Calculations on La2Cu7Al3 [P2/m, no. 10] with r2SCAN yield a transport spin polarisation Pt (negative for minority spin) of 0.00 %, a smallest principal value of the plasma frequency tensor of 3.86 eV, a plasma frequency maximized over polarization directions of 4.64 eV, a resistivity × mean free path (ρλ) of 14.3 10⁻¹⁶ Ω m², a resistivity × electron MFP, best axis of 13.0 10⁻¹⁶ Ω m² and a (ρλ)_max (worst axis) of 16.9 10⁻¹⁶ Ω m².
Calculations on the (231) surface of FePt4 [I4/m] with r2SCAN yield an E_surf of 1.82 J/m².